NiFe2Cl8 (C2/m) by r2SCAN+U+rVV10 -> effective mass of holes in the b direction 6.3 mₑ, effective hole mass 11° away from the [101̄] direction 9.6 mₑ, effective hole mass 29° away from the [101] direction 28 mₑ
Al1 Ni1 Y4 (P2₁/m) by r2SCAN -> n(Y 4d) per atom summed over filled states 2.1, occupied Y 4d band center relative to the Fermi level -1.43 eV, n(Ni 3d) per atom summed over filled states 8.9, occupied Ni 3d band center relative to the Fermi level -1.96 eV, n(Al 3p) per atom summed over filled states 2.5, occupied Al 3p band center relative to the Fermi level -1.55 eV